When the reaction Ni(CH2CHCH2)(Cp)* → Ni(cyclo[CCHCHCHCH])(CH2CHCH2)* + H* on Ni-terminated δ-Ni2Si(100) (axes b < a < c) precovered with 22.9 Ni per nm² (supercell area of 1.05 nm²) is calculated with harmonic transition-state theory on r²SCAN+rVV10//rev-vdW-DF2 (remark: the same calculation in rev-vdW-DF2 missed its lab check on clean surfaces' barriers; may include the slab's own magnetism; the program warned about an electronic state; may be too fast, as any rise to the separated fragments isn't counted), the log10 of the reaction probability per collision from the gas (300 °C) is 0.0.
When perovskite CaTiO3 with 6 Nd for Ca and 6 Al for Ti in 8 formula units (one quasi-random cell, stress-free, space group Pm, pseudocubic axes a ≤ b ≤ c) is calculated with LDA (remark: not checked against measurements), the lattice constant a is 3.730 Å, the lattice constant b is 3.738 Å, the lattice constant c is 3.745 Å, the volume per formula unit is 52.21 Å³, the mean bond angle at the anions that join octahedra is 160.9 degrees and the largest deviation of a cell angle from 90° is 0.1 degrees.
We ran HSE06 on vacant O site in amorphous In–Sn oxide (In:Sn = 9:1) (remark: a learned potential made the glass; probably too shallow; leaves out levels buried in the valence band; some of its traps are shallow in r2SCAN, and may ionise in a larger cell) and found that its standard deviation over sites of the filled Kohn-Sham defect level (charge 0) is 0.34 eV.
We ran HSE06 on r²SCAN+rVV10 geometries on polar orthorhombic HfO$_{2}$ (space group 29) with cation-site Y at 6.25% and compensating O vacancies on 1.56% of the O sublattice ((001) layer, -3% biaxial strain, one quasi-random Hf$_{30}$Y$_{2}$O$_{63}$ structure, lowest polarization-inversion path found with no constraint on the path, 32 formula units) and found that its theoretical band gap (at the transition state) is 5.04 eV.
When one impact of a neutral 50 eV Ar atom on siloxane-bridged bare quartz SiO$_{2}$(0001) (α phase) (normally incident, aimed 1.66 Å from a top-layer O atom and 1.59 Å from one 0.2 Å deep, substrate temperature 0 K, depths relative to the highest substrate atom, negative above it) is calculated with r²SCAN molecular dynamics (remark: one trajectory, not a mean), the depth of the projectile (at 28.4 fs) is 1.00 Å, the depth of the projectile (at 33.5 fs) is 1.63 Å, the depth of the projectile (at 44.2 fs) is 2.87 Å, the depth of the projectile (at 51.6 fs) is 3.43 Å, the depth of the projectile (at 177.1 fs) is 4.46 Å and the depth of the projectile (at 382.2 fs) is 3.81 Å.
When a nitrogen–zinc defect pair ($\mathrm{N_{O}}$–$\mathrm{Zn_{Ga}}$) in InGaZnO$_{4}$ (space group P2/m, #10) (ordered cation arrangement, at the O site with 2 Ga and 2 Zn nearest neighbours, mean distance 1.99 Å, net magnetization 2 μB in charge state 0 and 1 μB in charge state -1, metastable structure in charge state -1) is calculated with r2SCAN (remark: one charge is never the lowest (negative U); the pair isn't bound at some charges; such energies were too low in their lab check), the vertical emission energy if radiative (electron capture at charge 0) is 0.57 eV, the vertical photoionization energy (electron release from charge -1) is 1.68 eV, the vertical emission energy if radiative (hole capture at charge -1) is 0.11 eV and the vertical photoionization energy (hole release from charge 0) is 1.22 eV.
We ran PBEsol on HSE06 geometries on a phosphorus–phosphorus defect pair ($\mathrm{P_{In}}$–$\mathrm{P_{In}}$) in zinc blende InP (charge +1, spin 1/2, about C1 symmetry, nucleus: In with 4 P at 2.54 to 2.61 Å, 6.35 Å from the atom with the most spin) (remark: this charge is never the stable one) and found that its net spin on the atom (in its Voronoi cell) is 0.016 electrons.
We ran LAK on r²SCAN geometries on an O atom (bonded to 3 Ga; 3.17 Å from the defect) at an O vacancy holding one H (charge -1; as H on metal; the missing O was bonded to 1 Ga and 3 Zn; nearest metals Zn at 1.7 Å, Ga at 1.8 Å, Zn at 2.1 Å, Zn at 2.1 Å and Ga at 3.4 Å) in amorphous mixed oxide of indium, gallium and zinc in the atomic proportions 1:3:6 (remark: such values missed their lab check; a learned potential made the glass; it may ionize in a larger cell; metals trap two of the electrons, and in HSE06 such forms are almost never as stable as charge +1) and found that its quadrupole coupling C_Q of ¹⁷O is 4.46 MHz.
When the reaction Si-H + HCl → Si-Cl + H2 of one molecule with one Si-H bond in silicon-rich hydrogenated amorphous silicon nitride (SiN:H) with 13% H (modelled as Si52N56H16) (at one 1.48 Å bond picked as typical, with the attacked Si bonded to 1 H and 3 N, and the leaving H to 1 Si, in the product) is calculated with r²SCAN+rVV10 (remark: the glass is a bond-switching model), the distance from the attacked Si to the molecule's Cl is 2.07 Å.
We ran r²SCAN+rVV10 on the WN(0001)/w-Al$_{0.86}$B$_{0.14}$N(0001)/WN(0001) junction in short circuit with W termination of both electrodes (8 cation planes thick, ordered alloy with zigzag chains of the rarer cation, NiAs-type WN strained to fit the film, single domain, planes counted from the interface that the polarization points away from) (remark: not checked against measurements; the electrode is strained by up to 5.5%; an interface reacted) and found that its out-of-plane polar cation-anion offset in cation plane 7 is 0.57 Å and its out-of-plane polar cation-anion offset in cation plane 8 is 0.63 Å.
We ran r2SCAN on a Zn atom (neighbours O at 1.96, 1.98 and 2.03 Å; H at 1.73 Å; nearest metal Ga at 2.75 Å; 1.73 Å from the defect) at interstitial H (charge -1; as H on metal; nearest metals Zn at 1.7 Å, In at 2.0 Å, In at 2.8 Å, Zn at 3.1 Å and Ga at 3.4 Å) in amorphous mixed oxide of indium, gallium and zinc in the atomic proportions 1:1:2 (remark: such values missed their lab check; a learned potential made the glass; usually not the lowest form at this charge) and found that its quadrupole coupling C_Q of ⁶⁷Zn is -12.8 MHz and its field-gradient asymmetry η is 0.49.
We ran RPBE//rev-vdW-DF2 on HCO adsorbed on the Ru(0001) surface precovered with 5.9 × 10^14 O atoms/cm² (supercell area of 1.02 nm²) (remark: the same calculation in rev-vdW-DF2 missed its lab check on clean surfaces; an adsorbed state may be short-lived) and found that its change in adsorption energy from the clean surface (positive if weaker) is 0.11 eV.
When the gas-phase dissociation NbF5(OMe2) → NbF4(OMe2) + F is calculated with PBE0-D3(BJ)//ωB97X-D3(BJ) (remark: not checked against measurements), the bond dissociation energy at 0 K is 5.26 eV.
When vacancy-mediated rhenium diffusion in WC (space group P-6m2, #187) (W-site species + V_W pair, chemical-potential range cut off by elemental precipitation or spontaneous vacancies, stability against other compounds not imposed) is calculated with PBEsol on r²SCAN geometries (remark: the same calculation in r2SCAN missed its lab check; diffusion in real samples may be far faster), the activation energy of diffusion with equilibrium vacancies (W-rich) is 10.84 eV and the activation energy of diffusion with equilibrium vacancies (C-rich) is 10.35 eV.
We ran r²SCAN+rVV10 on the reaction B-O + H2 → B-H + H-O of one molecule with one B-O bond in borosilicate glass with a 4:15 molar ratio of boron to silicon (model composition Si$_{30}$B$_{8}$O$_{72}$) (at one 1.36 Å bond picked as typical, with the attacked B bonded to 3 O, and the leaving O to 1 B and 1 Si at an angle of 149° to the bond, before the molecule comes) (remark: the glass is a bond-switching model) and found that its Bader charge of the attacked B is 2.44 e and its Bader charge of the leaving O is -1.63 e.
We ran rev-vdW-DF2//r²SCAN+rVV10 on the reaction Li* + en(g) → Li(en)* (en = ethylenediamine) at a top Li atom (originally bonded to 5 F) on LiF surface with (100) orientation (1.18 nm² supercell) (remark: not checked against measurements) and found that its reaction energy of the ligand's uptake is -0.61 eV.
When a germanium–silicon defect pair ($\mathrm{Ge_{Al}}$–$\mathrm{Si_{Al}}$) in alpha-Al$_{2}$O$_{3}$ (charge -1, spin 1/2, about C3 symmetry, nucleus: O with 1 Si at 1.77 Å and 2 Al at 1.81 to 1.84 Å, 2.77 Å from the atom with the most spin, mean of 3 alike) is calculated with PBEsol on HSE06 geometries (remark: this charge is never the stable one), the isotropic ¹⁷O hyperfine coupling a is -25.9 MHz, the axial ¹⁷O hyperfine coupling b (A∥ = a + 2b) is -3.97 MHz, the quadrupole coupling eQVzz/h of ¹⁷O is 4.45 MHz and the net spin on the atom (in its Voronoi cell) is 0.040 electrons.
We ran r2SCAN on MgZnO2 (Pmc21) with Si on 6.25% of the Mg sites (1.3×10²¹ cm⁻³) (ordered alloy, periodic array of neutral dopants, at the undoped r2SCAN lattice) (remark: not checked against measurements) and found that its mean linear lattice strain if the cell were freed is 0.227 %, its lattice strain along a if the cell were freed is -0.046 %, its lattice strain along b if the cell were freed is 0.149 %, its lattice strain along c if the cell were freed is 0.578 %, its linear lattice strain per dopant density is 1.71 Å³ and its theoretical change in the band gap from the dopants' lattice strain alone is -0.031 eV.
When Ru replacing Al at the Σ7 (321) symmetric tilt boundary about [-111] in CsCl-type NiAl (Γ = 1/0.92 atoms/nm²) is calculated with RPBE (remark: not checked against measurements), the segregation energy from a substitutional site in bulk NiAl (negative if bound) (most stable site) is -0.48 eV.
When the gas-phase dissociative ionization e⁻ + MnCp(C2H4)(CO)2 → Mn(C2H4)(CO)2⁺ + Cp + 2 e⁻ is calculated with ωB97M-V//ωB97X-D3(BJ) (remark: not checked against measurements; the double hybrid and the other functionals disagree), the thermochemical threshold energy at 0 K is 9.72 eV.
We ran HISS on a Ga vacancy near the interface of Al2SiO5 on GaN(0001) (6.1 Å into the GaN from interface 1, the Ga face, (0001), of GaN against Al2SiO5, at a site bonded to 4 N) (remark: one site in one model; the defect moves or rebonds away from this site; not converged with the cell's size; the same calculation in HSE06 missed its lab check) and found that its transition level above valence band of GaN (+4/+3) is 0.52 eV and its transition level above valence band of GaN (+3/0) is 1.10 eV.
We ran PBEsol on the band of the C-C stretch of CH3 bonded to C (mixed with the bend of CH bonded to two C and O; rock of CH3 bonded to C; the higher in wavenumber of 2 such; one mode per cell) at the reacting site after the step AlMe2(OiPr) → AlMe(OiPr)* + Me* on bare Mo(110) (1.1 nm² cell) (remark: such values missed their lab check in r2SCAN+rVV10; the product may have lower forms) and found that its harmonic wavenumber is 1109 cm-1.
When F migration along the Σ5 (310)[001] symmetric tilt grain boundary in fcc Rh is calculated with RPBE (remark: the same calculation in r2SCAN missed its lab check), the migration barrier of the pair of substitutional F and a vacancy on Rh sites (along [001]) is 0.93 eV, the migration barrier of the pair of substitutional F and a vacancy on Rh sites (along [1-30]) is 1.14 eV, the migration barrier of the interstitial F (along [001]) is 1.40 eV and the migration barrier of the interstitial F (along [1-30]) is 0.93 eV.
When an isolated Sn adatom on the clean (010) surface of NiSi (space group Pnma, shortest axis b) is calculated with transition-state theory on rev-vdW-DF2 with r²SCAN+rVV10's prefactor (remark: the same calculation in r2SCAN+rVV10 missed its lab check on barriers; probably depends on the cell's size; the thin slab distorts; the surface is metastable, as it has a lower form), the rate per path of hopping in the second easiest direction (25 °C) is 11 s⁻¹, the rate per path of hopping in the second easiest direction (100 °C) is 2100 s⁻¹, the rate per path of hopping in the second easiest direction (250 °C) is 830000 s⁻¹ and the rate per path of hopping in the second easiest direction (400 °C) is 2.3e+07 s⁻¹.
When a fluorine–scandium defect pair ($\mathrm{F_{C}}$–$\mathrm{Sc_{Si}}$) in 4H-SiC (charge-state-specific ground-state geometry) is calculated with r2SCAN (remark: its two charges lie on unlike sites or axes; not checked against measurements), the transition level above valence band (+1/0) is 1.25 eV, the pressure coefficient of the transition level's height above the valence band (+1/0) is 9 meV/GPa and the pressure coefficient of the transition level's depth below the conduction band (+1/0) is -6 meV/GPa.
We ran r2SCAN on a calcium–nitrogen defect pair ($\mathrm{Ca_{Zr}}$–$\mathrm{N_{O}}$) in monoclinic ZrO$_{2}$ (space group P2$_{1}$/c, #14) (charge state +3, at the O site coordinated by 3 Zr at 2.05–2.16 Å) (remark: such values missed their lab check) and found that its initial-state O 1s binding-energy shift from the perfect crystal (mean over 2 atoms 3.3 Å from the defect's centre) is 0.59 eV, its initial-state O 1s binding-energy shift from the perfect crystal (one atom 3.4 Å from the defect's centre) is 0.67 eV, its initial-state O 1s binding-energy shift from the perfect crystal (one atom 3.5 Å from the defect's centre) is 0.58 eV, its initial-state O 1s binding-energy shift from the perfect crystal (one atom 3.8 Å from the defect's centre) is 0.05 eV, its initial-state O 1s binding-energy shift from the perfect crystal (one atom 4.1 Å from the defect's centre) is 0.85 eV and its initial-state O 1s binding-energy shift from the perfect crystal (mean over 2 atoms 4.4 Å from the defect's centre) is 0.86 eV.
We ran DD-r²SCAN on vanadium replacing zinc in wurtzite ZnO (charge-state-specific ground-state geometry) (remark: not checked against measurements) and found that its lowest principal value of the elastic dipole (positive if it expands the crystal) (charge +2, Fermi level at the valence band top) is 4.2 eV, its middle principal value of the elastic dipole (positive if it expands the crystal) (charge +2, Fermi level at the valence band top) is 6.8 eV and its highest principal value of the elastic dipole (positive if it expands the crystal) (charge +2, Fermi level at the valence band top) is 7.6 eV.
When an ordered monolayer of the amine C8H19N (R-NH2 → RNH2*, R = octyl) on bare GaN(10-10) is calculated with optB88-vdW on rev-vdW-DF2 geometries (remark: not checked against measurements; a small difference, which magnifies errors; at one density or more, protons moved, so the layer isn't quite the equation's product), the reaction energy per added molecule (on going from 2.43 to 3.04 per nm², negative if favourable) is -4.1 eV and the reaction energy per added molecule (on going from 3.04 to 4.06 per nm², negative if favourable) is -2.2 eV.
We ran r²SCAN on HSE06 geometries on Co on Hf's site in HfZrO4 (space group Pc) (polar orthorhombic phase, Hf and Zr in alternate (001) planes, charge -2, spin 3/2, about C1 symmetry, nucleus: O with 1 Hf at 2.09 Å, 2 Zr at 2.11 to 2.19 Å and 1 Co at 2.26 Å, 2.26 Å from the atom with the most spin) (remark: in a test radical the isotropic part was over 25% off the all-electron value) and found that its isotropic ¹⁷O hyperfine coupling a is -10.1 MHz and its axial ¹⁷O hyperfine coupling b (A∥ = a + 2b) is -2.64 MHz.
We ran PBEsol on rescaled r²SCAN geometries on an isolated [100] nanowire with a diameter of 0.83 nm, made of Nb$_{3}$Al (space group Pm-3n, #223) (16-atom Al$_{4}$Nb$_{12}$ repeat unit) and found that its largest atomic magnetic moment is 0.26 μB, its lowest atomic magnetic moment (negative if opposed to the largest) is -0.20 μB and its net sum of the atomic magnetic moments (per 16-atom cell) is 0.18 μB.
When P42/mnm SnO$_{2}$ containing 5.7×10²⁰ S atoms/cm³ in place of 1.04% of the O atoms (periodic charge-neutral dopants, lattice of the undoped crystal from r2SCAN, site point group m, no spin-orbit coupling) is calculated with r2SCAN (remark: not checked against measurements; another form is close in energy, and other methods may prefer it), the theoretical mean energy of the impurity band in the gap (above the valence band edge) is 0.39 eV, the theoretical bottom of the impurity band in the gap (above the valence band edge) is 0.38 eV, the theoretical top of the impurity band in the gap (above the valence band edge) is 0.41 eV, the filling of the impurity band in the gap is 100 %, the share on S of the impurity band in the gap is 47 % and the share on S's neighbors of the impurity band in the gap is 3 %.
We ran DD-PBE0 on HSE06 geometries on a beryllium–titanium defect pair ($\mathrm{Be_{Al}}$–$\mathrm{Ti_{Al}}$) in wurtzite AlN (charge +1, spin 1/2, about Cs symmetry, nucleus: Al with 4 N at 1.89 to 1.90 Å, 2.84 Å from the atom with the most spin) and found that its quadrupole coupling eQVzz/h of ²⁷Al is 1.43 MHz and its net spin on the atom (in its Voronoi cell) is -0.003 electrons.